Computed values

When the (010) facet of Li2RuVO6 (Pc) is calculated with r²SCAN, the ionization energy is 6.4 eV. We ran r²SCAN+U on NaCu2ScF8 (C2/m) (remark: the magnetic order is undecided) and found that its net moment is 0.0 μB/atom. We ran r²SCAN on YAu3O6 (I41/a) and found that its energy of formation is -1.1 eV/atom. When Ag2GaAlTe4 (I-4) is calculated with HSE, the calculated least direct gap is 1.59 eV. We ran r²SCAN on Al2VO4 (R-3m) (remark: the magnetic order is undecided) and found that its net moment is 0.0 μB/atom. We ran HSE on Sr2Zn4Mn2As2Te5 (I-4m2) and found that its calculated band gap is 1.7 eV. When ScAgSn (F-43m) is calculated with r²SCAN, the energy of formation is -0.5 eV/atom. We ran r²SCAN+U on YScVO4 (Pnma) and found that its calculated band gap is 1.1 eV.